Calculated properties

Within DFT-r2SCAN, Sn$_{Hf}$–H$_{i}$ in baddeleyite-type HfO$_{2}$ (spin magnetic moments of 0 and 1 μB in charge states +1 and 0, respectively) (remark: one charge is never the lowest (negative U); the host also self-traps holes; such barriers missed their lab check, and real ones can be far lower) is found to have a classical hole-capture energy barrier from the crossing of the configuration-coordinate curves, initial charge 0 of 1.37 eV.

Within DFT-HSE06, Sc$_{Si}$–C$_{i}$ in 4H-CSi (Si site with quasi-cubic stacking, spin magnetic moments of 1 μB in the 0 charge state and 0 μB in the -1 charge state, with the -1 state in a metastable atomic configuration) (remark: from an extrapolated curve; such barriers missed their lab check, and real ones can be far lower) is found to have a classical hole-capture energy barrier from the crossing of the configuration-coordinate curves, initial charge -1 of 1.08 eV.